When the second transition state in the aqueous cleavage of the Zr-N bond of Zr(OH)3-NHZr(OH)3 (a cluster model of the oxidised surface of a nitride of Zr) by H2O2 (keeping its O-O bond) (3 further explicit waters, etchant at 1 mol/L, a path on which the metal first binds the new group; at this point: H transfer) is calculated with ωB97M-V/SMD//B3LYP-D4, the Zr-N WBO (bond to leaving group) is 0.42, the IAO charge on the central Zr atom is 1.70 e and the leaving-nitrogen IAO charge is -0.97 e.